Within r2SCAN meta-GGA, Co₂Ce₃B₂N₃ (space group I4/mmm, tetragonal) is found to have a formation energy of -1.19 eV per atom. Ir₃Rh₂Si₃ (space group Pbam, orthorhombic) was studied in DFT (PBE), where its formation energy equals -0.60 eV per atom. Within DFT (PBE), RbB₃O₅ (rubidium triborate) (space group Fdd2, orthorhombic) is found to have a formation energy of -2.37 eV per atom. Within DFT (PBE), Pd₃Lu₃Ge₂Si (space group P-62m, hexagonal) is found to have a formation energy of -0.94 eV per atom. Within r2SCAN+rVV10, TaZrSe₄ (space group P2/m, monoclinic) is found to have a formation energy of -1.22 eV per atom. delta-aluminum oxyhydroxide (space group Pmn2₁, orthorhombic) was studied in r2SCAN meta-GGA, where its formation energy equals -2.47 eV per atom. Measurements on AlO(OH) (boehmite) find a formation enthalpy of -996.1 kJ/mol, or -2.581 eV/atom (298 K, recommended value). Within DFT (PBE), ZnAuLa (space group P6₃/mmc, hexagonal) is found to have a formation energy of -0.68 eV per atom. Within r2SCAN meta-GGA, Al₅Fe₄Nb (space group C2/m, monoclinic) is found to have a formation energy of -0.21 eV per atom. LiCuSe (space group P4/nmm) was studied in r2SCAN meta-GGA, where its formation energy equals -0.72 eV per atom. Within r2SCAN+rVV10, CrMnSeS (space group Cm, monoclinic) is found to have a formation energy of -0.87 eV per atom. Within r2SCAN+rVV10, NaLaO2 (space group I41/amd) is found to have a formation energy of -2.92 eV per atom. IrTeI (space group P3m1, trigonal) was studied in rev-vdW-DF2, where its formation energy equals -0.12 eV per atom. Bi2Cl9 (space group R-3) was studied in r2SCAN meta-GGA, where its formation energy equals -0.70 eV per atom. Rh₃GdSi₂ (space group P6/mmm, hexagonal) was studied in r2SCAN meta-GGA, where its formation energy equals -1.06 eV per atom. Within r2SCAN meta-GGA, Th₃GeO₄ (space group R-3m, rhombohedral) is found to have a formation energy of -3.28 eV per atom. Within DFT (PBE), Rh₁₇Sm₂ (space group R-3m, rhombohedral) is found to have a formation energy of -0.13 eV per atom.